DFT results

monoclinic HfO2 (P21/c), Lu on Hf's site next to Ti on Hf's site, charge +2, spin 3/2, about C1 symmetry, nucleus: Lu with 7 O at 2.14 to 2.29 Å, part of the defect, 3.89 Å from the atom with the most spin
functional: r2SCAN on HSE06 geometries
remark: the isotropic part lacks core polarization
isotropic ¹⁷⁵Lu hyperfine coupling a: -9.15 MHz
axial ¹⁷⁵Lu hyperfine coupling b (A∥ = a + 2b): 0.11 MHz